fluorinated monoclinic HfO₂(001) with 7.6 × 10¹⁴ bridging F atoms/cm², O atom (in C2H5O; bonded to C, and to Hf of the surface) of reacted Si(OEt)4 (split into C6H15O3Si (on Hf and O) and C2H5O (on Hf)), at a coverage of 0.95/nm² | PBEsol ΔSCF on r2SCAN+rVV10 geometries (remark: its lab check passed, but had no case like this; one of several forms of this termination; the surface is metastable, as it has a lower form; other products may be lower) | O 1s binding energy (referenced to the vacuum level of the adsorbate-free surface, calibrated to one measured line): 536.55 eV | XPS chemical shift of O 1s from the substrate component: 0.04 eV